Computed values

CoNi4 [R-3m] | PBEsol | volume per atom: 10.4 Å³/atom
tialite (Al₂TiO₅), -1% [001] uniaxial strain | MACE-MPA-0 (machine-learned potential) | volume per atom: 10.4 Å³/atom
Pt₇In₃ [C2/m] | PET-OMat-S (machine-learned potential) | volume per atom: 16.9 Å³/atom
K₂Te₅ [C2/m] | HSE06 | volume per atom: 38.2 Å³/atom
Ba₂LaTaO₆ [R-3] | r2SCAN | volume per atom: 16.2 Å³/atom
PbCd₂HgSe₄ [Fmm2] | HSE06 | volume per atom: 31.7 Å³/atom
Ag₂ZnSiSTe₃ [Cm] | revPBE0 | volume per atom: 28.2 Å³/atom
CsLiZrF₆ [P-31c] | r2SCAN | volume per atom: 18.5 Å³/atom
Ge₂SnSiO₈ [Pmmm], +2% [001] uniaxial strain | PBEsol | volume per atom: 9.9 Å³/atom
SnNbMoS6 [P3m1] | r2SCAN+rVV10 | volume per atom: 20.1 Å³/atom
Mg₄ZnSSe₄ [P1], -2% [001] uniaxial strain | r2SCAN | volume per atom: 24.6 Å³/atom
Hf2TiS4Se2 [Cm], +0.5% biaxial strain in the (001) plane | rev-vdW-DF2 | volume per atom: 22.1 Å³/atom
V₂Ni₇ [C2/m] | PBEsol (remark: doubtful: it relaxed to a cell whose proportions differ from the given one's by over 8%) | volume per atom: 11.0 Å³/atom
LaAg2SbO2Se2 [P4mm] | vdW-DF2 | volume per atom: 22.0 Å³/atom
Cu₄Hg₂SiGeS₄Se₄ [P1] | HSE06 | volume per atom: 21.4 Å³/atom
Rh₄P₄Se₃S [R3] | SCAN | volume per atom: 16.0 Å³/atom